Calculated properties

With r2SCAN meta-GGA, we obtain for Pb2MgSnTe4 (P4mm) (on the lattice of Pb2CdSnTe4) a mean distance to the nearest neighbour of 3.064 Å and a mean distance from the Mg site to its 6 nearest neighbours of 3.128 Å.

With DFT (PBEsol), we obtain for Cs$_2$PuCl$_6$ (dicesium hexachloroplutonate) (P$\bar{3}$m1) ((11$\bar{2}$0) biaxial strain, ε$_∥$ = +2.4%, ε$_⊥$ = 0) a mean distance to the nearest neighbour of 2.823 Å, a shortest distance from Cs to its first shell of neighbours of 3.689 Å and a longest distance from Cs to its first shell of neighbours of 3.845 Å.

With r2SCAN meta-GGA, we obtain for BaCu2SiS4 (I-42m) (on the lattice of SrCu2SiS4) a mean distance to the nearest neighbour of 2.291 Å and a mean distance from the Ba site to its 4 nearest neighbours of 2.998 Å.

Calculations on orthorhombic perovskite potassium niobate ((001) biaxial strain, ε$_∥$ = +2.4%, ε$_⊥$ = 0) with r2SCAN meta-GGA yield a mean distance to the nearest neighbour of 2.077 Å, a shortest distance from K to its first shell of neighbours of 2.749 Å and a longest distance from K to its first shell of neighbours of 2.993 Å.

With r2SCAN meta-GGA, we obtain for PbGe$_2$Si$_2$ (Imm2) (with the lattice vectors of SnGe$_2$Si$_2$) a mean distance to the nearest neighbour of 2.453 Å and a mean distance from the Pb site to its 4 nearest neighbours of 2.616 Å.

With DFT (PBEsol), we obtain for Rb4SSe (R-3m) (on the lattice of K4SSe) a mean distance to the nearest neighbour of 3.188 Å and a mean distance from the Rb site to its first shell of neighbours of 3.423 Å.

Calculations on CuCdGaS3 (Cm) (on the lattice of CuCdAlS3) with r2SCAN meta-GGA yield a mean distance to the nearest neighbour of 2.307 Å and a mean distance from the Ga site to its 4 nearest neighbours of 2.303 Å.

Calculations on SrHfF$_6$ (Fm$\bar{3}$m) (with the lattice vectors of CaHfF$_6$) with r2SCAN meta-GGA yield a mean distance to the nearest neighbour of 2.007 Å and a mean distance from the Sr site to its 6 nearest neighbours of 2.286 Å.

With r2SCAN meta-GGA, we obtain for CaRuRhP2 (I-4m2) (on the lattice of SrRuRhP2) a mean distance to the nearest neighbour of 2.526 Å and a mean distance from the Ca site to its 16 nearest neighbours of 3.423 Å.

With r2SCAN meta-GGA, we obtain for Rb2Li2GeO4 (C2/m) (on the lattice of Rb2Li2PbO4) a mean distance to the nearest neighbour of 2.119 Å and a mean distance from the Ge site to its 6 nearest neighbours of 2.066 Å.

Calculations on Mg$_6$NbV$_2$Pb$_3$ (C2/m) (with the lattice vectors of Mg$_6$Ti$_2$NbPb$_3$) with r2SCAN meta-GGA yield a mean distance to the nearest neighbour of 3.029 Å and a mean distance from the V site to its 12 nearest neighbours of 3.069 Å.

Calculations on Sc$_3$Pd$_2$Au (P4/mmm) (with the lattice vectors of Sc$_3$Pd$_2$Ni) with r2SCAN meta-GGA yield a mean distance to the nearest neighbour of 2.802 Å and a mean distance from the Au site to its 8 nearest neighbours of 2.847 Å.

With r2SCAN meta-GGA, we obtain for WMnNiAl (F-43m) (+4.5% shear strain between [001] and [110]) a mean distance to the nearest neighbour of 2.468 Å, a shortest distance from Ni to its first shell of neighbours of 2.464 Å and a longest distance from Ni to its first shell of neighbours of 2.618 Å.

With r2SCAN meta-GGA, we obtain for Zr$_5$CN$_4$ (P$\bar{6}$m2) (with the lattice vectors of Nb$_5$CN$_4$) a mean distance to the nearest neighbour of 2.225 Å and a mean distance from the Zr site to its 6 nearest neighbours of 2.237 Å.

With r2SCAN meta-GGA, we obtain for Ba$_4$N$_2$HI (R$\bar{3}$m) (uniaxial strain ∥ [0001]: +2.25%, transverse dimensions constant) a mean distance to the nearest neighbour of 2.949 Å, a shortest distance from I to its first shell of neighbours of 3.680 Å and a longest distance from I to its first shell of neighbours of 3.680 Å.

Calculations on CsK$_2$ScP$_2$O$_8$ (P$\bar{3}$m1) (uniaxial strain ∥ [11$\bar{2}$0]: +2.4%, transverse dimensions constant) with r2SCAN meta-GGA yield a mean distance to the nearest neighbour of 1.873 Å, a shortest distance from Sc to its first shell of neighbours of 2.090 Å and a longest distance from Sc to its first shell of neighbours of 2.128 Å.

Calculations on Ti$_2$Zr$_3$WC$_3$ (P3m1) (with the lattice vectors of Ti$_2$Ta$_3$WC$_3$) with DFT (PBEsol) yield a mean distance to the nearest neighbour of 2.132 Å and a mean distance from the Zr site to its 3 nearest neighbours of 2.203 Å.

With r2SCAN meta-GGA, we obtain for SrPtCuZn (R3m) (+2.4% uniaxial strain along [1-100], other dimensions held) a mean distance to the nearest neighbour of 2.646 Å, a shortest distance from Sr to its first shell of neighbours of 2.940 Å and a longest distance from Sr to its first shell of neighbours of 3.767 Å.

With r2SCAN meta-GGA, we obtain for Cd$_3$PbSTe$_3$ (P3m1) (with the lattice vectors of Cd$_3$HgSTe$_3$) a mean distance to the nearest neighbour of 2.709 Å and a mean distance from the Pb site to its 4 nearest neighbours of 3.057 Å.

With r2SCAN meta-GGA, we obtain for Ta$_4$Ga$_2$CN (P$\bar{3}$m1) (with the lattice vectors of Ta$_4$Al$_2$CN) a mean distance to the nearest neighbour of 2.348 Å and a mean distance from the Ga site to its 12 nearest neighbours of 2.919 Å.

With r2SCAN meta-GGA, we obtain for WSi$_3$C$_4$ (Amm2) ((001) biaxial strain, ε$_∥$ = -4.5%, ε$_⊥$ = 0) a mean distance to the nearest neighbour of 1.844 Å, a shortest distance from Si to its first shell of neighbours of 1.816 Å and a longest distance from Si to its first shell of neighbours of 1.899 Å.

Calculations on TiZrV2N4 (P3m1) (on the lattice of TiNbV2N4) with r2SCAN meta-GGA yield a mean distance to the nearest neighbour of 1.969 Å and a mean distance from the Zr site to its 5 nearest neighbours of 2.081 Å.

With r2SCAN+D3(BJ), we obtain for laitakarite (Bi$_4$Se$_3$) ((0001) biaxial strain, ε$_∥$ = +3%, ε$_⊥$ = 0) a mean distance to the nearest neighbour of 2.981 Å, a shortest distance from Se to its first shell of neighbours of 2.919 Å and a longest distance from Se to its first shell of neighbours of 3.127 Å.

Calculations on Mo$_2$Pd$_5$Ir (Amm2) (+2.25% shear deformation between [100] and [001]) with r2SCAN meta-GGA yield a mean distance to the nearest neighbour of 2.670 Å, a shortest distance from Mo to its first shell of neighbours of 2.650 Å and a longest distance from Mo to its first shell of neighbours of 2.805 Å.